Calculated properties

[PBE] orthorhombic Ba₂TeS₅ (space group Cmm2, no. 35) (remark: doubtful: the cell and its end members may not have kept one structure): BaTe₃–BaS₃ mixing energy (P4̄21m endmembers as reference) = -2.555 meV per atom
[PBEsol] tetragonal BaTe₂S (space group P4̄2₁m, no. 113) (remark: doubtful: the cell and its end members may not have kept one structure): BaTe₃–BaS₃ mixing energy (P4̄21m endmembers as reference) = 141.7 meV per atom